## Mg2SeI2 in #166, freestanding sheet, 1-layer-thick film
r2SCAN+rVV10 results
ionisation energy: 6.43 eV

## silver gallium sulfide in #31, (100) surface plane, slab thickness = 7.8 Å
PBEsol results
ionisation energy: 5.86 eV

## CaCoTeO5 in #15, (110) surface plane, slab thickness = 10.1 Å
PBEsol results
ionisation energy: 4.45 eV

## Y2NiZnO6 in R-3, (11-20) surface, 10.9 Å film
HISS results
ionisation energy: 7.88 eV

## ordered Mg0.5Zn0.5O in #141, (001) surface plane, slab thickness = 6.4 Å
r²SCAN results
ionisation energy: 4.58 eV

## 2H-SnS2 in P-3m1, sheet, 5 layers
HSE06@PBE results
ionisation energy: 7.30 eV
experimental value: SnS2 (P-3m1): ionisation energy = 6.54 eV

## Sr2ZnPAs in #36, (100) surface plane, slab thickness = 8.4 Å
HISS results
ionisation energy: 3.56 eV

## Cu2ZrS3, sheet
mTASK results
ionisation energy: 5.24 eV

## ordered Mg0.5Zn0.5Se0.75Te0.25 in #8, (010) surface plane, slab thickness = 8.3 Å
r2SCAN+D3(BJ) results
ionisation energy: 6.08 eV

## Zr3Al2O in #213, (001) surface plane, slab thickness = 5.5 Å
optPBE-vdW results
ionisation energy: 3.62 eV

## Ag2HgGeSe3Te in #8, (010) surface plane, slab thickness = 8.4 Å
MS0 results
ionisation energy: 5.86 eV

## ordered SrAuP0.5As0.5 in #187, (11-20) surface plane, slab thickness = 8.8 Å
optB88-vdW results
ionisation energy: 3.95 eV